Calculated properties

PBEsol run on Ni-substituting Cu at the [001] symmetric tilt Σ5 (310) grain boundary in CsCl-type NiAl, area per solute atom of 0.78 nm² (remark: not checked against measurements) finished: impurity segregation energy at the most favourable site with respect to a substitutional lattice site in bulk NiAl (negative = exothermic) = -0.26 eV